DFT results

RPBE on r2SCAN geometries gives Pd on V's site in V2N in P-31m (rich limits set by the pure elements or spontaneous vacancies, ignoring other compounds) (remark: not checked against measurements) a heat of solution of bulk palladium at the V-rich limit of 2.81 eV and a heat of solution of bulk palladium at the N-rich limit of 1.53 eV.

PBEsol on rescaled r2SCAN geometries gives interstitial B (B(i)) in Au in Fm-3m (lowest-energy site, B coordinated by 6 Au, B from B2H6 with H2 released) (remark: the same calculation in r2SCAN missed its lab check on heats of solution) a dissolution energy neglecting zero-point vibrations of 1.65 eV and a solution energy including r2SCAN zero-point energy of 1.30 eV.

PBEsol on r2SCAN geometries gives Rh-site Zn (ZnRh) in RhAl in Pm-3m (chemical-potential range limited by precipitation of the pure elements or by vacancies forming spontaneously, without other compounds as competing phases) (remark: not checked against measurements) a heat of solution of bulk zinc at the Rh-rich limit of 2.67 eV and a heat of solution of bulk zinc at the Al-rich limit of 0.73 eV.

DFT (r2SCAN) gives La on Ti's site in TiC in Fm-3m (remark: not checked against measurements) a dissolution energy of La with elemental bulk La and Ti as reference states of 7.50 eV.

RPBE on r2SCAN geometries gives interstitial Ir (Ir(i)) in MoP in P-6m2 (remark: not checked against measurements) an Ir defect formation energy (reference: elemental bulk Ir) of 5.28 eV.

DFT (r2SCAN) gives Cl bound to the C vacancy in Ti2AlC in P63/mmc (Cl coordination: 6 Ti, incl. E_f(V_C) vs. elemental C, Cl source: Cl2 gas) (remark: not checked against measurements) a dissolution energy neglecting zero-point vibrations of 1.67 eV and an E_sol (with ZPE) of 1.72 eV.

PBEsol on rescaled r2SCAN geometries predicts that interstitial F in VC in Fm-3m (most stable site, F takes a site of C and pushes that atom out, F next to 6 V and 4 C, host C displaced off the lattice sites, F taken from HF with release of H2) (remark: not checked against measurements; run without spin, though r2SCAN would give the crystal moments) has a dissolution energy neglecting zero-point vibrations of 2.99 eV and a solution energy including r2SCAN zero-point energy of 2.93 eV.

optB86b-vdW on r2SCAN geometries predicts that Ni-site vanadium in NiSi2 in Fm-3m (chemical-potential range limited by precipitation of the pure elements or by vacancies forming spontaneously, without other compounds as competing phases) (remark: not checked against measurements) has a heat of solution of bulk vanadium at the Ni-rich limit of 1.30 eV and a heat of solution of bulk vanadium at the Si-rich limit of 0.31 eV.